Computed values

Formula  Method  Remark  Young's modulus [GPa]  Mean coordination  Mean bond length [Å]  Formation energy [eV/atom]  Pressure [GPa]
a-C₇₁B₂₉ (ρ = 2.231 g/cm³)  r2SCAN+rVV10  a learned potential made the glass  265  3.39  1.536  0.484  -2.5
a-B₁₉C₂₀N₁₆H₄₅ (ρ = 1.889 g/cm³)  r2SCAN+rVV10  a learned potential made the glass  117  3.46  1.492  -0.282  10